When the niobium ruthenium silicide Nb2RuSi2 (space group C2/m) is calculated with r2SCAN meta-GGA, the interband imaginary permittivity ε″ at 0.5 eV is 63, the interband imaginary permittivity ε″ at 0.75 eV is 47, the interband imaginary permittivity ε″ at 1 eV is 40, the interband imaginary permittivity ε″ at 1.25 eV is 32, the interband imaginary permittivity ε″ at 1.5 eV is 30 and the interband imaginary permittivity ε″ at 2 eV is 27.